[HISS] oxygen vacancy near the a-HfO2/a-InGaZn4O7 interface, d = 2.7 Å from interface 1 into a-InGaZn4O7, first shell 1 Ga / 3 Zn (remark: one site in one model; shallow levels aren't counted; includes a wider rearrangement of the stack; a lower structure may be missing): q for E_VBM ≤ E_F ≤ E_CBM in a-InGaZn4O7 = 2 e
[DFT-r2SCAN] indium substituting for aluminum near the interface of amorphous Al2O3 on amorphous InGaZn4O7, a-Al2O3 side, 0.9 Å from interface 1, site with 4 O nearest neighbors (remark: one site in one model; shallow levels aren't counted): q for E_VBM ≤ E_F ≤ E_CBM in a-InGaZn4O7 = 0.00 e